Calculated properties

We ran WC on CoDySi (No. 129) and found that its density of states N(E) averaged over approximately E_F ± 0.2 eV is 5.331 states/eV per atom, its spin polarisation near the Fermi level is -89.47 % and its maximum spin magnetic moment on a single atom is 4.760 μ_B. When PtRh (No. 59) is calculated with r2SCAN, the density of states N(E) averaged over approximately E_F ± 0.2 eV is 1.610 states/eV per atom, the Fermi-surface average of v_F is 3.365 10⁵ m/s, the unscreened plasma energy averaged over polarisation directions is 7.369 eV, the ⟨ρλ⟩ (orientational average) is 4.243 10⁻¹⁶ Ω m² and the total energy with respect to the P4/mmm structure is -2.76 meV/atom. When Sc3La2P4As (No. 44) (ε_biax = +0.8% in the (010) plane) is calculated with AM05, the density of states N(E) averaged over approximately E_F ± 0.2 eV is 0.129 states/eV per atom. When BaLaCoO4 (I4mm) is calculated with MGGAC, the density of states N(E) averaged over approximately E_F ± 0.2 eV is 0.316 states/eV per atom, the spin polarisation near the Fermi level is -48.00 % and the maximum spin magnetic moment on a single atom is 2.614 μ_B. When CuRh2Si (No. 225) is calculated with r2SCAN, the density of states N(E) averaged over approximately E_F ± 0.2 eV is 0.364 states/eV per atom, the Fermi-surface average of v_F is 5.551 10⁵ m/s, the unscreened plasma energy averaged over polarisation directions is 5.497 eV and the ⟨ρλ⟩ (orientational average) is 11.66 10⁻¹⁶ Ω m². When RuWTa2 (No. 225) is calculated with PBEsol (remark: doubtful: the average over energy may be far from the value at the Fermi level itself, and can even change the other way), the density of states N(E) averaged over approximately E_F ± 0.2 eV is 0.377 states/eV per atom. We ran r²SCAN+SOC on Cu2NiRh (No. 225) and found that its density of states N(E) averaged over approximately E_F ± 0.2 eV is 1.172 states/eV per atom, its maximum spin magnetic moment on a single atom is 0.683 μ_B and its max. abs. orbital moment on a single atom is 0.055 μ_B. We ran HSE06 on Y2N (No. 166) and found that its density of states N(E) averaged over approximately E_F ± 0.2 eV is 0.657 states/eV per atom. We ran BLYP on Ti2TaNbN4 (I4/mmm) and found that its density of states N(E) averaged over approximately E_F ± 0.2 eV is 0.493 states/eV per atom. We ran LDA on Ni3LaSi (No. 99) and found that its density of states N(E) averaged over approximately E_F ± 0.2 eV is 0.789 states/eV per atom. When CuSbSe (No. 31) is calculated with r²SCAN-L, the density of states N(E) averaged over approximately E_F ± 0.2 eV is 0.350 states/eV per atom. We ran r2SCAN on CoO (No. 131) (fixed CrO cell) (remark: doubtful: the cells may be in different spin or electronic states, so their differences needn't come from the stated change) and found that its density of states N(E) averaged over approximately E_F ± 0.2 eV is 0.438 states/eV per atom, its Fermi-surface average of v_F is 2.067 10⁵ m/s and its spin polarisation near the Fermi level is 15.89 %. We ran PBEsol on NiRhTi2 (No. 123) and found that its density of states N(E) averaged over approximately E_F ± 0.2 eV is 1.183 states/eV per atom, its Fermi-surface average of v_F is 2.732 10⁵ m/s, its isotropic shear modulus μ (Hill approximation) is 50.03 GPa, its Young's modulus (Voigt–Reuss–Hill average) is 138.2 GPa, its C11 is 250.6 GPa and its C12 is 157.7 GPa. When Sn2Cu (No. 58) is calculated with r²SCAN-L, the density of states N(E) averaged over approximately E_F ± 0.2 eV is 0.364 states/eV per atom. We ran HSE06 on ZnAu2Ba2 (No. 71) (fixed Ba2Rh2Zn cell) and found that its density of states N(E) averaged over approximately E_F ± 0.2 eV is 0.442 states/eV per atom. When AuCuSc2C (No. 123) (pressurized to 4 GPa) is calculated with HSE06, the density of states N(E) averaged over approximately E_F ± 0.2 eV is 0.389 states/eV per atom. We ran LDA on PtW2 (No. 140) (fixed W2Co cell) and found that its density of states N(E) averaged over approximately E_F ± 0.2 eV is 0.603 states/eV per atom. When Hf5BN4 (No. 87) (pressurized to 3 GPa) is calculated with r2SCAN, the density of states N(E) averaged over approximately E_F ± 0.2 eV is 0.240 states/eV per atom. When Al2Ir2LaB (No. 123) is calculated with HISS, the density of states N(E) averaged over approximately E_F ± 0.2 eV is 0.290 states/eV per atom. When Al4Mo (No. 87) is calculated with r²SCAN+SOC, the density of states N(E) averaged over approximately E_F ± 0.2 eV is 0.478 states/eV per atom. When Ti3Ni2Ag3 (P-62m) is calculated with HSE06, the density of states N(E) averaged over approximately E_F ± 0.2 eV is 0.486 states/eV per atom. When Al4Zn3Ba (No. 123) is calculated with HSE06, the density of states N(E) averaged over approximately E_F ± 0.2 eV is 0.354 states/eV per atom. We ran r2SCAN on AgZrZn2 (Amm2) and found that its density of states N(E) averaged over approximately E_F ± 0.2 eV is 0.477 states/eV per atom, its Fermi-surface average of v_F is 5.160 10⁵ m/s, its unscreened plasma energy averaged over polarisation directions is 4.599 eV and its ⟨ρλ⟩ (orientational average) is 13.19 10⁻¹⁶ Ω m². We ran HSE12 on Sc2SeTe (No. 166) and found that its density of states N(E) averaged over approximately E_F ± 0.2 eV is 0.380 states/eV per atom and its Fermi-surface average of v_F is 4.155 10⁵ m/s.